DFT results

r2SCANh gives LaNbO6Ti (space group #33) a theoretical band gap of 4.2 eV.

HSE06 gives Ga3IrS2Te (space group #8) a theoretical band gap of 2.0 eV.

r²SCAN gives CrB-type YGe (space group Cmcm) a theoretical band gap of 0.0 eV. Measurements on it find a band gap of 0 eV (metallic, no gap).

HSE06 gives Sr2Ti3O8 (space group C2/m) a theoretical band gap of 4.5 eV.

r2SCAN+D4 gives ScO(OH)·H2O (space group #31) a theoretical band gap of 3.0 eV.

r²SCAN gives Rb2CaSnO4 (space group P21/m) a theoretical band gap of 3.2 eV.

r²SCAN gives BaLi2O8W2 (space group #147) a theoretical band gap of 5.7 eV.

GW (G₀W₀@r2SCAN) gives ordered SrHf0.5Zr0.5O3 (space group #14) a theoretical band gap of 6.2 eV.